Computed values

Ba2InO3Cl (space group P4/nmm) was studied in r2SCAN, where its average phonon frequency of the Ba atoms equals 101 1/cm, its average phonon frequency of the In atoms equals 177 1/cm, its average phonon frequency of the O atoms equals 325 1/cm and its average phonon frequency of the Cl atoms equals 149 1/cm.
CrB-type HfAl (space group Cmcm) was studied in r2SCAN, where its resistivity at room temperature with current parallel to a equals 15 μΩ cm, its b-axis resistivity at room temperature equals 41 μΩ cm and its resistivity ρc at room temperature equals 35 μΩ cm.
P-type conduction in α-Zn3(BO3)(PO4) was studied in HSE06 + SOC, where its highest power factor normalised by the relaxation time at room temperature equals 14 ×10¹⁰ W/(m K² s), its highest power factor normalised by the relaxation time at 600 K equals 17 ×10¹⁰ W/(m K² s) and its highest power factor normalised by the relaxation time at 900 K equals 18 ×10¹⁰ W/(m K² s).
NiGa2GeO6 (space group C2/c) (evaluated at temperature T = 600 K) was studied in r²SCAN+U, where its intragrain lattice thermal conductivity along a for a grain size of 100 nm equals 4.6 W/m-K, its b-axis lattice thermal conductivity of a single 100 nm grain equals 5.4 W/m-K and its intragranular κ_lat along the c axis (grain size 100 nm) equals 7.3 W/m-K.
Within r2SCAN, Cu2ZnO3 (space group Pmmn) is found to have an rms vibrational amplitude of copper along a single axis at T = 0 K of 0.042 Å, an rms vibrational amplitude of zinc along a single axis at T = 0 K of 0.045 Å and an rms vibrational amplitude of oxygen along a single axis at T = 0 K of 0.057 Å.
Y2ScInS6 (space group R3) was studied in r2SCAN (remark: signs depend on the cell's orientation), where its piezoelectric charge constant (d11) equals -2.1 pC/N, its piezoelectric charge constant (d14) equals 1.8 pC/N, its piezoelectric charge constant (d15) equals 8.1 pC/N, its piezoelectric charge constant (d22) equals 1.3 pC/N, its piezoelectric charge constant (d31) equals 0.4 pC/N and its piezoelectric charge constant (d33) equals 4.9 pC/N.
O3-NaCoO2 (space group R-3m) was studied in r²SCAN+U, where its frequency ω of the strongest infrared-active mode equals 555 1/cm, its integrated IR intensity (strongest peak) equals 1289 km/mol, its infrared intensity sum equals 1591 km/mol and its maximum polar-mode LO frequency ωLO equals 680 1/cm.
CuZnW2O8 (space group P1) was studied in r²SCAN and HSE06, where its frequency ω of the strongest infrared-active mode equals 744 1/cm, its integrated IR intensity (strongest peak) equals 2346 km/mol, its infrared intensity sum equals 12317 km/mol and its maximum polar-mode LO frequency ωLO equals 937 1/cm.
Within r²SCAN + SOC, p-type conduction in CaY2S4 (space group Pnma) is found to have a thermopower at 600 K for a doping level of 1e+18 cm⁻³ of 599 μV K⁻¹, a thermopower at 600 K for a doping level of 1e+19 cm⁻³ of 401 μV K⁻¹, a thermopower at 600 K for a doping level of 1e+20 cm⁻³ of 210 μV K⁻¹ and a thermopower at 600 K for a doping level of 1e+21 cm⁻³ of 60 μV K⁻¹.
Within r²SCAN + SOC, conduction-band electrons in Rb2Au3Tl (space group Pmma) (remark: The undoped crystal's own electrons and holes change the coefficient by 10 μV/K or more up to 10²⁰ per cm³ at 300 K, up to 10²⁰ at 600 K and up to 10²¹ at 900 K, and the second set's often at heavier doping and lower temperature too. Those values hang on the overlap, and on giving electrons and holes the same relaxation time. r2SCAN can close a real gap. HSE06 gives these bands no gap) is found to have a thermopower at 600 K for a doping level of 1e+18 cm⁻³ of -6 μV K⁻¹, a thermopower at 600 K for a doping level of 1e+19 cm⁻³ of -6 μV K⁻¹, a thermopower at 600 K for a doping level of 1e+20 cm⁻³ of -11 μV K⁻¹ and a thermopower at 600 K for a doping level of 1e+21 cm⁻³ of -39 μV K⁻¹.
Within r2SCAN, Cu2Ge3O8 (space group C2/m) is found to have a vibrational free energy at 50 K of 74 meV per atom, a vibrational free energy at 100 K of 73 meV per atom, a vibrational free energy at 200 K of 67 meV per atom, a vibrational free energy at 298 K of 53 meV per atom, a vibrational free energy at 600 K of -22 meV per atom and a vibrational free energy at 1000 K of -177 meV per atom.
Pr3WO6(BO3) (space group P63) was studied in r2SCAN, where its longitudinal e_max equals 0.77 C m⁻², its max. longitudinal piezo coefficient d equals 4.2 pC/N, its largest shear component of the piezoelectric strain tensor equals 8.3 pC/N, its unsigned hydrostatic piezo coefficient dh equals 4.5 pC/N, its maximum longitudinal piezoelectric voltage coefficient equals 31.0 mV m/N and its highest electromechanical coupling constant K² (thickness mode) equals 2.1 %.